Simulation summary

With PBEsol on HSE06 geometries, we obtain for a complex of vanadium replacing Si and the H interstitial in 4H-SiC (4H polytype, charge +1, spin 1/2, on the quasi-cubic site of Si, about C1 symmetry, nucleus: Si with 4 C at 1.85 to 1.95 Å and 1 V at 2.58 Å, 2.58 Å from the atom with the most spin) a spin density integrated over the atom's Voronoi cell of 0.013 electrons.
With r2SCAN on HSE06 geometries, we obtain for the Hf_Al-V_Al complex in alpha-Al2O3 (charge -1, spin 1/2, about C1 symmetry, nucleus: O with 4 Al at 1.86 to 2.02 Å, 2.5 Å from the atom with the most spin) a spin density integrated over the atom's Voronoi cell of 0.120 electrons.
With HSE06, we obtain for B on Si's site next to Hf on Si's site in beta-Si3N4 (P63/m) (charge 0, spin 1/2, about Cs symmetry, nucleus: Si with 4 N at 1.73 to 1.75 Å, 3.31 Å from the atom with the most spin, mean of 2 alike) a spin density integrated over the atom's Voronoi cell of 0.000 electrons, a PAW-sphere p spin population of the atom of -0.001 electrons and a d-orbital spin population in the atom's PAW sphere of 0.001 electrons.
Calculations on Pt on Ge's site in diamond-cubic Ge (Fd-3m) (at the measured lattice, charge -1, spin 1/2, about Cs symmetry, nucleus: Ge with 4 Ge at 2.45 to 2.49 Å, 3.85 Å from the atom with the most spin, mean of 2 alike) with r2SCAN on HSE06 geometries (remark: sensitive to the k-mesh) yield a spin density integrated over the atom's Voronoi cell of 0.019 electrons.
Calculations on W on Hf's site next to interstitial O in HfZrO4 (Pc) (polar orthorhombic phase, Hf and Zr in alternate (001) planes, charge +1, spin 1/2, about C1 symmetry, nucleus: Zr with 8 O at 2.13 to 2.46 Å, 4.4 Å from the atom with the most spin) with r2SCAN on HSE06 geometries (remark: this charge is never the stable one) yield a spin density integrated over the atom's Voronoi cell of 0.012 electrons.
With r2SCAN on HSE06 geometries, we obtain for the Nb_Zr-Y_Zr complex in baddeleyite (ZrO2) (charge +1, spin 1/2, about C1 symmetry, nucleus: Nb with 7 O at 1.89 to 2.28 Å, part of the defect, 3.69 Å from the atom with the most spin) a spin density integrated over the atom's Voronoi cell of -0.003 electrons.
With r2SCAN on HSE06 geometries, we obtain for the B_C-C_i complex in cubic diamond (C) (charge 0, spin 1/2, about Cs symmetry, nucleus: C with 4 C at 1.49 to 1.55 Å, 3.41 Å from the atom with the most spin, mean of 2 alike) a spin density integrated over the atom's Voronoi cell of 0.012 electrons.
Calculations on the P_Si-V_Zr complex in zircon (ZrSiO4) (charge 0, spin 1/2, about C1 symmetry, nucleus: O with 1 Si at 1.63 Å and 2 Zr at 2.13 to 2.33 Å, 2.76 Å from the atom with the most spin) with r2SCAN on HSE06 geometries (remark: this charge is never the stable one) yield a spin density integrated over the atom's Voronoi cell of 0.040 electrons.
With DD-PBE0 on HSE06 geometries, we obtain for a Pt_Sn center in cassiterite (SnO2) (charge +1, spin 1/2, about D2h symmetry, nucleus: Sn with 6 O at 2.06 to 2.07 Å, 5.87 Å from the atom with the most spin, mean of 4 alike) a spin density integrated over the atom's Voronoi cell of 0.000 electrons.
Calculations on a Fe_Y center in C-type Y2O3 (charge +1, spin 2, on the Y site with 6 O at a mean 2.28 Å, about Ci symmetry, nucleus: Y with 6 O at 2.23 to 2.43 Å, 3.47 Å from the atom with the most spin, mean of 2 alike) with r2SCAN on HSE06 geometries yield a spin density integrated over the atom's Voronoi cell of 0.002 electrons.
With DD-PBE0 on HSE06 geometries, we obtain for P on In's site next to Si on In's site in zinc-blende InP (F-43m) (charge +2, spin 1/2, about Cs symmetry, nucleus: P with 3 P at 2.24 to 2.25 Å, part of the defect, 2.8 Å from the atom with the most spin) a spin density integrated over the atom's Voronoi cell of 0.205 electrons.
Calculations on Au on Si's site next to Sn on Si's site in diamond cubic Si (Fd-3m) (charge +1, spin 1, about C3v symmetry, nucleus: Si with 3 Si at 2.34 to 2.37 Å and 1 Sn at 2.54 Å, 4.24 Å from the atom with the most spin, mean of 3 alike) with DD-PBE0 on HSE06 geometries (remark: the ground state is unsure) yield a spin density integrated over the atom's Voronoi cell of 0.023 electrons.
With PBEsol on HSE06 geometries, we obtain for the Si_Hf-V_O complex in ferroelectric orthorhombic HfO2 (charge +1, spin 1/2, on the O site with 4 Hf at a mean 2.18 Å, about C1 symmetry, nucleus: Si with 5 O at 1.74 to 1.86 Å, part of the defect, 3.77 Å from the atom with the most spin) (remark: the electron may be partly the host's own) a spin density integrated over the atom's Voronoi cell of 0.001 electrons.
Calculations on Ag on Si's site in zinc-blende SiGe (F-43m) (an ordered alloy, charge -1, spin 1, about C3v symmetry, nucleus: Ge with 3 Si at 2.36 to 2.39 Å and 1 Ag at 2.50 Å, 2.5 Å from the atom with the most spin, mean of 3 alike) with DD-PBE0 on HSE06 geometries (remark: the ground state is unsure) yield a spin density integrated over the atom's Voronoi cell of 0.236 electrons.
With HSE06, we obtain for Zr on Ga's site in zinc-blende GaP (F-43m) (charge -1, spin 1, about Td symmetry, nucleus: P with 4 Ga at 2.35 to 2.36 Å, 5.98 Å from the atom with the most spin, mean of 12 alike) a spin density integrated over the atom's Voronoi cell of 0.006 electrons and a PAW-sphere p spin population of the atom of 0.002 electrons.
With HSE06, we obtain for Al on Si's site next to N on O's site in HfSiO4 (I41/amd) (charge +1, spin 1/2, about C1 symmetry, nucleus: Hf with 8 O at 2.04 to 2.42 Å, 3.32 Å from the atom with the most spin) (remark: this charge is never the stable one) a spin density integrated over the atom's Voronoi cell of 0.005 electrons, a PAW-sphere p spin population of the atom of 0.001 electrons and a d-orbital spin population in the atom's PAW sphere of 0.003 electrons.
Calculations on the Mg_Si-Li_i complex in alpha-quartz SiO2 (charge 0, spin 1/2, about C1 symmetry, nucleus: Si with 4 O at 1.60 to 1.63 Å, 3.73 Å from the atom with the most spin) with DD-PBE0 on HSE06 geometries yield a spin density integrated over the atom's Voronoi cell of 0.000 electrons.
Calculations on a Re_Ti center in rutile TiO2 (P42/mnm, no. 136) (charge 0, spin 3/2, about D2h symmetry, nucleus: Re with 6 O at 2.00 Å, part of the defect and with the most spin) with HSE06 yield a spin density integrated over the atom's Voronoi cell of 2.148 electrons, a s-projected spin magnetization within the atom's PAW sphere of 0.024 electrons, a PAW-sphere p spin population of the atom of 0.019 electrons and a d-orbital spin population in the atom's PAW sphere of 2.216 electrons.
Calculations on the Mg_In-Mo_In complex in bixbyite In2O3 (charge +1, spin 1/2, on the In site with 6 O at a mean 2.18 Å and the In site with 6 O at a mean 2.19 Å, about C1 symmetry, nucleus: In with 6 O at 2.12 to 2.29 Å, 3.34 Å from the atom with the most spin) with r2SCAN on HSE06 geometries yield a spin density integrated over the atom's Voronoi cell of 0.014 electrons.
With r2SCAN on HSE06 geometries, we obtain for the N_O-N_O complex in tetragonal GeO2 (charge +1, spin 1/2, about C1 symmetry, nucleus: Ge with 5 O at 1.87 to 1.89 Å and 1 N at 2.08 Å, 3.11 Å from the atom with the most spin) (remark: this charge is never the stable one) a spin density integrated over the atom's Voronoi cell of 0.024 electrons.
With r2SCAN on HSE06 geometries, we obtain for a Mg_B center in h-BN (at the measured lattice, charge 0, spin 1/2, about C1 symmetry, nucleus: N with 3 B at 1.44 to 1.45 Å, 2.4 Å from the atom with the most spin, mean of 2 alike) a spin density integrated over the atom's Voronoi cell of 0.041 electrons.
With DD-PBE0 on HSE06 geometries, we obtain for the As_Ga-Ga_As complex in GaAs (charge +1, spin 1/2, about Cs symmetry, nucleus: As with 4 Ga at 2.45 to 2.46 Å, 8.0 Å from the atom with the most spin, mean of 2 alike) (remark: probably depends on the cell's size; sensitive to the k-mesh) a spin density integrated over the atom's Voronoi cell of 0.023 electrons.
With DD-PBE0 on HSE06 geometries, we obtain for Al on La's site next to N on O's site in hexagonal La2O3 (P-3m1) (charge +2, spin 1/2, on the O site with 4 La at a mean 2.39 Å, about C1 symmetry, nucleus: La with 6 O at 2.31 to 2.70 Å and 1 N at 2.65 Å, 2.65 Å from the atom with the most spin) a spin density integrated over the atom's Voronoi cell of 0.003 electrons.
Calculations on Ga on Mg's site next to Na on Mg's site in MgO (Fm-3m) (charge -1, spin 1/2, about C2v symmetry, nucleus: Ga with 6 O at 2.08 to 2.29 Å, part of the defect and with the most spin) with HSE06 (remark: this charge is never the stable one) yield a spin density integrated over the atom's Voronoi cell of 0.392 electrons, a s-projected spin magnetization within the atom's PAW sphere of 0.386 electrons, a PAW-sphere p spin population of the atom of 0.015 electrons and a d-orbital spin population in the atom's PAW sphere of -0.003 electrons.